Compound; Space group; Functional; Result
rhombohedral Hf₆Al₇; R-3m; r²SCAN; "NN Al–Al separation 2.61 Å; NN Hf–Hf separation 2.66 Å; shortest Hf–Al distance 2.96 Å"
hexagonal ScTiSnC; P6₃mc; r²SCAN; "shortest Ti–C distance 2.15 Å; shortest Sc–C distance 2.27 Å; shortest Ti–Sn distance 2.98 Å"
monoclinic CaMgSn₂Se₄; P2/m; r2SCAN+rVV10; "shortest Mg–Se distance 2.83 Å; shortest Ca–Se distance 2.91 Å; shortest Sn–Se distance 2.97 Å"
orthorhombic Cm₂Se₂S; Cmcm; r2SCAN+rVV10; "d_NN(Cm–S) 2.73 Å; d_NN(Cm–Se) 2.90 Å"
tetragonal Ti₂Sn; I4/mmm; r²SCAN; "NN Ti–Ti separation 2.84 Å; shortest Ti–Sn distance 2.91 Å"
NaLaScSbO6; Pc; r²SCAN; "shortest Sb–O distance 1.97 Å; shortest Sc–O distance 2.07 Å; shortest La–O distance 2.41 Å; shortest Na–O distance 2.42 Å"
tetragonal TbZn₁₂; I4/mmm; r²SCAN; "NN Zn–Zn separation 2.55 Å; shortest Tb–Zn distance 3.11 Å"
monoclinic CsAlS₃; Cc; r2SCAN+rVV10; "NN S–S separation 2.12 Å; shortest Al–S distance 2.23 Å; shortest Cs–S distance 3.50 Å"
tetragonal Rb₂MgTiS₄; I-4; r2SCAN+rVV10; "shortest Ti–S distance 2.27 Å; shortest Mg–S distance 2.43 Å; shortest Rb–S distance 3.23 Å"
Am2TiO3; Immm; r2SCAN+U; "shortest Ti–O distance 1.97 Å; shortest Am–O distance 2.45 Å"
K2TlPaF8; I-4m2; r²SCAN; "shortest Pa–F distance 2.22 Å; shortest K–F distance 2.72 Å; shortest Tl–F distance 2.78 Å"
rhombohedral Sc₄MgAgZn₂; R-3m; r²SCAN; "shortest Sc–Ag distance 2.85 Å; shortest Sc–Zn distance 2.87 Å; shortest Sc–Mg distance 2.99 Å"
rhombohedral Ca₃Rh₂; R-3; r²SCAN; "NN Rh–Rh separation 2.76 Å; shortest Ca–Rh distance 2.85 Å"
orthorhombic CsGd₂CuTeS₃; Cmcm; r2SCAN+rVV10; "shortest Cu–S distance 2.34 Å; shortest Gd–S distance 2.70 Å; shortest Gd–Te distance 3.14 Å; shortest Cs–S distance 3.48 Å"
rhombohedral Cs₂Zn₃RhF₁₂; R-3m; r²SCAN; "shortest Rh–F distance 1.93 Å; shortest Zn–F distance 1.96 Å; shortest Cs–F distance 3.07 Å"
monoclinic C₁₂H₁₅Cl₂O₄P; P2₁; r2SCAN+rVV10; "shortest H–O distance 0.99 Å; shortest C–H distance 1.08 Å; NN C–C separation 1.39 Å; shortest C–O distance 1.42 Å; shortest P–O distance 1.48 Å; shortest C–Cl distance 1.73 Å"